We ran r²SCAN on Y₄Zr₃O₁₂ (yttrium zirconium oxide) (P-1) and found that its electron density of states mass is 2.1 m_e, its effective density of conduction states at 300 K is 7.6e+19 per cm³, its distance to the next conduction band is 0.37 eV, its hole mass is 3.5 m_e, its hole density of states mass is 5.8 m_e and its effective density of valence states at 300 K is 3.5e+20 per cm³. We ran r²SCAN+rVV10 on Ca₂SeBr₂ (P-3m1) and found that its field gradient Vzz (Br) is -1.81 ×10²¹ V/m², its field gradient's asymmetry (Br) is 0.00, its quadrupole coupling size (Br) is 13.5 MHz and its highest NQR line (Br) is 6.76 MHz. When MgRh₂P (magnesium rhodium phosphide) (Pnma) is calculated with r²SCAN, the nearest neighbours (Rh–P) is 2.32 Å and the nearest neighbours (Mg–P) is 2.57 Å. When SnSi₂O₆ (C2/c) is calculated with r²SCAN shifted to the HSE06 gap, the refractive index at long wavelengths is 1.66, the electronic permittivity is 2.77, the refractive index at 589 nm is 1.68, the birefringence at long wavelengths is 0.018, the birefringence at 589 nm is 0.020 and the Abbe number is 63. We ran r²SCAN on Cs₃PbPu₂O₉ (cesium lead plutonium oxide) (Cm) and found that its electron mass (along b) is 4.0 m_e and its electron mass (at 3° from c) is 7.5 m_e. We ran r²SCAN+U on Ba₂NdCu₂NbO₈ (P4/mmm) and found that its largest spin moment within a sphere without 4f moments is 0.60 μB. When In2GaAlTe4 (C2) is calculated with HSE, the theoretical least direct gap is 0.91 eV, the theoretical band gap with spin-orbit coupling is 0.71 eV and the theoretical least direct gap with spin-orbit coupling is 0.80 eV. When CsSm₂CuSe₄ (cesium samarium copper selenide) (Cmcm) is calculated with r²SCAN+rVV10, the distance to the next valence band is 0.00 eV. When USi₂ (uranium silicide) (I4₁/amd) is calculated with r²SCAN, the sizes of spin moments (with spin-orbit coupling, U) is 1.91 μB. When Y₇Ni₂Se₂ (yttrium nickel selenide) (Imm2) is calculated with r²SCAN, the elastic constant (C44) is 24.8 GPa, the elastic constant (C55) is 37.1 GPa and the elastic constant (C66) is 42.1 GPa. When SrPoS3 (Pna21) is calculated with r²SCAN+rVV10, the formation energy is -1.03 eV/atom. We ran r²SCAN on Sc₃TiTa₃N₈ (scandium titanium tantalum nitride) (R-3m) and found that its electrons per atom (filled shells, Sc 3d) is 1.5, its band centre from the Fermi level (filled shells, Sc 3d) is -4.25 eV, its electrons per atom (filled shells, Ti 3d) is 2.3, its band centre from the Fermi level (filled shells, Ti 3d) is -4.68 eV, its electrons per atom (filled shells, Ta 5d) is 3.0 and its band centre from the Fermi level (filled shells, Ta 5d) is -4.85 eV. We ran r²SCAN+U on Rb₃Cu₂FeCl₉ (rubidium copper iron chloride) (C2/m) and found that its nearest neighbours (Cu–Cl) is 2.36 Å, its nearest neighbours (Fe–Cl) is 2.36 Å and its nearest neighbours (Rb–Cl) is 3.36 Å. We ran r²SCAN+rVV10 on La₄Y₃MgTe₈ (lanthanum yttrium magnesium telluride) (R-3m) and found that its states at the Fermi level is 0.63 per eV per atom. We ran r²SCAN on Yb2IrIn8 (P4/mmm) and found that its states at the Fermi level is 0.37 per eV per atom. We ran r²SCAN on intermetallic TiAuIn (P6₃/mmc) and found that its unscreened plasma energy of free electrons is 3.11 eV, its lowest plasmon is 11.89 eV, its sunlight absorbed by an opaque piece is 47 %, its daylight through a 10 nm film is 24 % and its mean interband ε2 from 800 to 2500 nm is 28. We ran r²SCAN on K₂Se₂O₇ (C2/c) and found that its distance to the next valence band is 0.00 eV. We ran r²SCAN on Sr₅Pd₆P₆ (strontium palladium phosphide) (Pmma) and found that its mean Bader charge (Sr) is 1.43 e, its mean Bader charge (Pd) is -0.44 e and its mean Bader charge (P) is -0.75 e. When CsPt₂S₃ (cesium platinum sulfide) (R-3m) is calculated with r²SCAN+rVV10, the shear modulus is 18.2 GPa, the Young's modulus is 47.4 GPa, the Poisson ratio is 0.30, the density is 6.80 g/cm³, the hydrostatic bulk modulus is 35.4 GPa and the universal anisotropy index is 2.0. We ran r²SCAN on Ca₃Au₂Zn₂P₄ (calcium gold zinc phosphide) (P-3m1) and found that its reflectance (450 nm) is 41 %, its reflectance (550 nm) is 43 %, its reflectance (633 nm) is 37 % and its reflectance (650 nm) is 36 %. When Cr(SH)S (Pnma) is calculated with HSE, the theoretical band gap is 1.83 eV. When intermetallic BaAg₆Sn₄ (P-6m2) is calculated with r²SCAN, the electrons per atom (filled shells, Sn 5p) is 3.2 and the band centre from the Fermi level (filled shells, Sn 5p) is -2.86 eV. We ran r²SCAN on intermetallic Zr₂Ga₂Al (Fdd2) and found that its absorption of a small sphere in water (400 to 700 nm) is 14 μm²/μm³ and its absorption of a small sphere in water (700 to 1350 nm) is 5.2 μm²/μm³. When intermetallic La₃PdAg (C2/m) is calculated with r²SCAN, the states at the Fermi level per eV per atom of its element (La 5d) is 1.17, the states at the Fermi level per eV per atom of its element (La 4f) is 0.11, the states at the Fermi level per eV per atom of its element (Pd 4d) is 0.12 and the states at the Fermi level per eV per atom of its element (Ag 4d) is 0.043.